formula, system, functional, remark, result
amorphous InGaZnO₄ quenched at 3 K/ps, "Ga atom (neighbours O at 1.81, 1.93, 1.97, 1.98 and 2.00 Å; nearest metal Zn at 3.09 Å; 3.71 Å from the defect) at interstitial H (charge +1; as a hydroxyl; nearest metals Zn at 2.4 Å, Zn at 2.5 Å, In at 2.7 Å, Ga at 2.7 Å and Zn at 2.8 Å)", HSE06 on r²SCAN geometries, such values missed their lab check; a learned potential made the glass; includes a lasting rearrangement of the glass, quadrupole interaction constant C_Q of the ⁷¹Ga nucleus -3.4 MHz; EFG tensor asymmetry 0.87
amorphous Ga-Zn oxide (Ga:Zn = 5:1), "Ga atom (bonded to 4 O; 2.95 Å from the defect) at an O vacancy holding one H (charge +1; as H on metal; the missing O was bonded to 2 Ga and 1 Zn; nearest metals Ga at 1.9 Å, Ga at 2.0 Å, Ga at 3.2 Å, Ga at 3.3 Å and Zn at 3.5 Å)", r²SCAN, such values missed their lab check; a learned potential made the glass, quadrupole interaction constant C_Q of the ⁷¹Ga nucleus -10.2 MHz; EFG tensor asymmetry 0.70
Ga₂O₃ in the amorphous phase, "Ga atom (bonded to 5 O; 3.63 Å from the defect) at an O vacancy (charge +2; the missing O was bonded to 2 Ga; nearest metals Ga at 2.4 Å, Ga at 2.7 Å, Ga at 3.0 Å, Ga at 3.3 Å and Ga at 3.5 Å)", HSE06 on r²SCAN geometries, "such values missed their lab check; a learned potential made the glass; the sign means little, as η is near 1", quadrupole interaction constant C_Q of the ⁷¹Ga nucleus -19.2 MHz
amorphous 3:1:1 indium-gallium-zinc oxide, "Ga atom (bonded to 5 O; 3.49 Å from the defect) at an O vacancy holding one H (charge -1; as H on metal; the missing O was bonded to 2 In and 1 Zn; nearest metals In at 1.6 Å, In at 2.1 Å, In at 2.2 Å, Zn at 2.6 Å and Zn at 3.1 Å)", LAK on r²SCAN geometries, "such values missed their lab check; a learned potential made the glass; it may ionize in a larger cell; metals trap two of the electrons, and in HSE06 such forms are almost never as stable as charge +1; the sign means little, as η is near 1", quadrupole interaction constant C_Q of the ⁷¹Ga nucleus 22.8 MHz
amorphous In-Ga-Zn oxide (In:Ga:Zn = 1:3:6), "Ga atom (neighbours O at 1.82, 1.84, 1.85 and 1.89 Å; nearest metal Zn at 2.85 Å; 2.38 Å from the defect) at interstitial H (charge +1; as a hydroxyl; nearest metals Ga at 2.4 Å, Zn at 2.4 Å, Ga at 2.6 Å, In at 2.9 Å and Ga at 3.1 Å)", HSE06 on r²SCAN geometries, such values missed their lab check; a learned potential made the glass, quadrupole interaction constant C_Q of the ⁷¹Ga nucleus 16.8 MHz; EFG tensor asymmetry 0.63
a-Ga-Zn-O (cation ratio Ga:Zn = 1:1), "Ga atom (bonded to 4 O at 1.85 to 1.94 Å), defect-free, quenched sample 1", r²SCAN with semicore states, such values missed their lab check; a learned potential made the glass, quadrupole interaction constant C_Q of the ⁷¹Ga nucleus 22.1 MHz
amorphous 1:1:2 indium-gallium-zinc oxide, "Ga atom (bonded to 5 O at 1.86 to 2.00 Å), defect-free, quenched sample 3", LAK on r²SCAN geometries, "such values missed their lab check; a learned potential made the glass; the sign means little, as η is near 1", quadrupole interaction constant C_Q of the ⁷¹Ga nucleus -17.8 MHz
a-Ga-Zn-O (cation ratio Ga:Zn = 1:2), "Ga atom (bonded to 4 O; to 5 O without the defect; 3.78 Å from the defect) at an O vacancy holding two H (charge 0; as two H on metals; the missing O was bonded to 2 Ga and 1 Zn; nearest metals Ga at 1.8 Å, Zn at 2.0 Å, Zn at 2.5 Å, Zn at 2.6 Å and Zn at 3.5 Å)", HSE06 on r²SCAN geometries, such values missed their lab check; a learned potential made the glass; includes a lasting rearrangement of the glass, quadrupole interaction constant C_Q of the ⁷¹Ga nucleus 13.7 MHz
a-In-Ga-O (cation ratio In:Ga = 1:1), "Ga atom (bonded to 4 O; 3.15 Å from the defect) at interstitial H (charge -1; as H on metal; nearest metals Ga at 1.5 Å, In at 1.9 Å, In at 3.1 Å, Ga at 3.2 Å and Ga at 3.2 Å)", r²SCAN, "such values missed their lab check; a learned potential made the glass; usually not the lowest form at this charge; the sign means little, as η is near 1", quadrupole interaction constant C_Q of the ⁷¹Ga nucleus -15.8 MHz; EFG tensor asymmetry 0.92
a-In-Ga-O (cation ratio In:Ga = 1:5), "Ga atom (bonded to 4 O at 1.81 to 1.90 Å), defect-free, quenched sample 1", LAK on r²SCAN geometries, such values missed their lab check; a learned potential made the glass, quadrupole interaction constant C_Q of the ⁷¹Ga nucleus 21.6 MHz
amorphous In-Ga-Zn oxide (In:Ga:Zn = 2:1:1), "Ga atom (bonded to 4 O at 1.82 to 1.87 Å), defect-free, quenched sample 2", LAK on r²SCAN geometries, such values missed their lab check; a learned potential made the glass, quadrupole interaction constant C_Q of the ⁷¹Ga nucleus -11.7 MHz
amorphous 4:2:3 indium-gallium-zinc oxide, "Ga atom (bonded to 5 O; 2.90 Å from the defect) at interstitial H (charge +1; as a hydroxyl; nearest metals Zn at 2.3 Å, Zn at 2.4 Å, In at 2.7 Å, In at 2.8 Å and Ga at 2.9 Å)", HSE06 on r²SCAN geometries, such values missed their lab check; a learned potential made the glass; the structure isn't a minimum in HSE06; includes a lasting rearrangement of the glass, quadrupole interaction constant C_Q of the ⁷¹Ga nucleus 9.0 MHz